DFT (r2SCAN) gives Mo substituting for Ta (site 1 of 2) in YLuTa<sub>2</sub>O<sub>8</sub> in #5 (1 of 4 replaced) a M<sub>tot</sub> per cell of 1 μ_B and a maximum spin magnetic moment on a single atom of 0.800 μ_B.
PET-OMat-S (machine-learned potential) predicts that Sc2Ir6B in Fm-3m has an isotropic shear modulus μ (Hill approximation) of 129.7 GPa, an E<sub>Hill</sub> of 330.5 GPa, a second-order elastic constant C<sub>11</sub> of 394.6 GPa, a second-order elastic constant C<sub>12</sub> of 168.4 GPa, a second-order elastic constant C<sub>44</sub> of 142.1 GPa and a Poisson's ratio (Voigt–Reuss–Hill average) of 0.274.